Calculated properties

a Si vacancy near the interface of pseudomorphic Si0.5Ge0.5 on Si(001), 4.9 Å into the Si0.5Ge0.5 from interface 1, at a site bonded to 2 Ge + 2 Si; HSE06 (remark: one site in one model; shallow levels aren't counted); most stable defect charge state with the Fermi energy at the valence-band maximum of Si0.5Ge0.5: 0.00 e; stable charge state at the CBM of Si0.5Ge0.5: -2 e